formula; system; theory; remark; site-averaged calcium effective coordination number; average Ca–ligand distance in the first coordination shell [Å]; mean Ca Bader charge [e]; closest Ca-to-O-vacancy distance [Å]; average change in bond vectors far from the dopants [Å]
isolated slab with 6 metal-atom layers built from bulk ferroelectric Pca21 Hf0.5Zr0.5O2 in the (001) orientation; polar axis c, Hf and Zr in alternate planes, 1×2 cell, with 2 × (OH⁻ added on the positive face and H⁺ added on the negative face), doped with 1 Ca for Hf and 1 O vacancy per 53 Å² cell, dopants in the middle layers; r2SCAN+rVV10; not checked against measurements; 7.0; 2.377; 1.60; 4.08; 0.10